When PaCr2Na3Se6 (C2/m, no. 12) is calculated with r2SCAN, the cell volume per atom is 23.0 Å³/atom.